With anisotropic Eliashberg theory in r2SCAN, we obtain for Mg3NZr (P3m1, No. 156) a Tc within anisotropic Migdal-Eliashberg theory at the r2SCAN level of 0.0 K. With anisotropic Eliashberg theory in r2SCAN, we obtain for Nb2MoSi2 (P4/mbm) a Tc within anisotropic Migdal-Eliashberg theory at the r2SCAN level of 2.3 K. Calculations on Cu3Tl2Al8Pb2 (I4/mmm) with anisotropic Eliashberg theory in r2SCAN yield a Tc within anisotropic Migdal-Eliashberg theory at the r2SCAN level of 2.0 K.